Simulation summary

Formula, Symmetry, System, Theory, Remark, Result
Ga₅N₂As₃, C2, -3% biaxial strain in the (100) plane, r2SCAN, -, "energy relative to the unstrained cell 19.75 meV/atom; mean in-plane stress, positive in tension -6.150 GPa"
PdNiGe₂, P2₁/c, -1.5% biaxial strain in the (001) plane, SevenNet-0 (machine-learned potential), -, "energy relative to the unstrained cell 1.800 meV/atom; mean in-plane stress, positive in tension -1.262 GPa"
Mg₂CdIn₂SiO₈, Cm, +0.8% biaxial strain in the (001) plane, PBE, -, "energy relative to the unstrained cell 0.891 meV/atom; mean in-plane stress, positive in tension 1.576 GPa"
Hg₄SSeTe₂, P3m1, +0.8% uniaxial strain along [0001], r2SCAN, -, "energy relative to the unstrained cell 0.359 meV/atom; uniaxial stress, positive in tension 0.469 GPa"
ScZnInO₄, R3m, -0.8% uniaxial strain along [11-20], r²SCAN+rVV10, -, "energy relative to the unstrained cell 0.374 meV/atom; uniaxial stress, positive in tension -1.200 GPa"
MgZnSi₂N₄, P2₁, -4.5% uniaxial strain along [001], MACE-MPA-0 (machine-learned potential), -, "energy relative to the unstrained cell 18.00 meV/atom; uniaxial stress, positive in tension -12.09 GPa"
HfW₃Mo₂N₆, C2/m, -3.6% biaxial strain in the (001) plane, SevenNet-0 (machine-learned potential), -, "energy relative to the unstrained cell 76.11 meV/atom; mean in-plane stress, positive in tension -35.17 GPa"
InGa2N2As, P3m1, -1% biaxial strain in the (11-20) plane, PET-MAD-S 1.6 (machine-learned potential), -, "energy relative to the unstrained cell 2.249 meV/atom; mean in-plane stress, positive in tension -2.249 GPa"
CsYHgSe₃, Cmcm, +1% biaxial strain in the (001) plane, PET-OMat-S (machine-learned potential), -, "energy relative to the unstrained cell 0.934 meV/atom; mean in-plane stress, positive in tension 0.455 GPa"
PtNi7Si8, Cm, "+3% uniaxial strain along [010], other dimensions held", GFN1-xTB (tight binding), doubtful: it relaxed to a cell whose proportions differ from the given one's by over 8%, "energy relative to the unstrained cell 4.562 meV/atom; uniaxial stress, positive in tension 2.803 GPa"
SrFeCO2, P4/mmm, "-4.5% uniaxial strain along [001], other dimensions held", SevenNet-0 (machine-learned potential), -, "energy relative to the unstrained cell 39.96 meV/atom; uniaxial stress, positive in tension -27.20 GPa"
CeYCo6B4, P6/mmm, -1.5% biaxial strain in the (0001) plane, r2SCAN, doubtful, energy relative to the unstrained cell 5.980 meV/atom
CrTi₃ZrN₅, I4mm, -1.6% biaxial strain in the (001) plane, PET-OMat-S (machine-learned potential), -, "energy relative to the unstrained cell 9.304 meV/atom; mean in-plane stress, positive in tension -9.512 GPa"
Cd₅ZnS₃Se₃, P3m1, "+1% biaxial strain in the (0001) plane, other dimensions held", Stillinger-Weber (force field), -, "energy relative to the unstrained cell 2.384 meV/atom; mean in-plane stress, positive in tension 1.487 GPa"
B₆N₃AsP₂, Cm, +3% biaxial strain in the (001) plane, GFN1-xTB (tight binding), -, "energy relative to the unstrained cell 27.31 meV/atom; mean in-plane stress, positive in tension 15.20 GPa"
LiBiS2, P4/mmm, "+2.25% biaxial strain in the (001) plane, other dimensions held", PBEsol, -, "energy relative to the unstrained cell 10.25 meV/atom; mean in-plane stress, positive in tension 3.237 GPa"
NaAgO, F4̄3m, +1% biaxial strain in the (001) plane, PET-MAD-S 1.6 (machine-learned potential), -, "energy relative to the unstrained cell 1.357 meV/atom; mean in-plane stress, positive in tension 1.477 GPa"
MnCoPd₂, Pmmm, +1% uniaxial strain along [001], MACE-MPA-0 (machine-learned potential), -, "energy relative to the unstrained cell 0.707 meV/atom; uniaxial stress, positive in tension 1.547 GPa"
Na₆S₅O, P3, -1% uniaxial strain along [1-100], MACE-MPA-0 (machine-learned potential), -, "energy relative to the unstrained cell 0.253 meV/atom; uniaxial stress, positive in tension -0.353 GPa"
La₄Al₃FeO₁₂, Im3̄m, -1.2% biaxial strain in the (001) plane, SevenNet-0 (machine-learned potential), -, "energy relative to the unstrained cell 3.339 meV/atom; mean in-plane stress, positive in tension -3.966 GPa"
HfZrTi2O8, C222, -1.5% uniaxial strain along [010], r2SCAN, -, "energy relative to the unstrained cell 1.348 meV/atom; uniaxial stress, positive in tension -2.066 GPa"
HfS2, -, "sheet, +1% uniaxial strain along a shortest lattice vector", PBEsol, -, "energy relative to the unstrained cell 0.862 meV/atom; uniaxial stress, positive in tension 0.794 N/m"
ordered Cd₀.₅Zn₀.₅S, P6₃mc, +2% biaxial strain in the (10-10) plane, Stillinger-Weber (force field), -, "energy relative to the unstrained cell 7.586 meV/atom; mean in-plane stress, positive in tension 2.603 GPa"
Eu₂MgO₃, Immm, -1.6% biaxial strain in the (010) plane, MACE-MPA-0 (machine-learned potential), -, "energy relative to the unstrained cell 5.372 meV/atom; mean in-plane stress, positive in tension -3.958 GPa"